compound	symmetry	case	method	remark	ionization potential [eV]	measured
wurtzite gallium nitride(11$\bar{2}$0) slab	-	slab thickness = 8.0 Å	PBEsol	-	5.9	GaN (P63mc): ionisation energy = 7.5 eV (p-type; sum of electron affinity and band gap)
wurtzite ZnS	P63mc	(10-10) surface, 13.1 Å film	optB86b-vdW	-	6.1	ZnS (phase not stated): ionisation energy = 7.5 eV (photothreshold)
wolframite-type nickel tungstate(001) slab	-	slab thickness = 9.8 Å	r2SCAN	not the ground state	6.9	-
ordered Ge$_{0.5}$Si$_{0.5}$O$_2$(100) slab	No. 4	slab thickness = 13.2 Å	PBE	-	6.9	-
orthorhombic zinc germanium nitride(010) slab	-	slab thickness = 12.8 Å	PBEsol	-	6.0	-
SnPbTe$_2$	-	(110)-oriented slab, t$_{film}$ ≈ 10 Å, surface ∥ parent {100}_cubic, outermost Sn → Ge	PBEsol	-	4.6	-
chalcopyrite CaGeN$_2$(110) slab	-	slab thickness = 5.7 Å	PBEsol+D3(BJ)	-	4.4	-
hexagonal lanthanum oxide(0001) slab	-	slab thickness = 18.6 Å	revPBE	-	5.4	-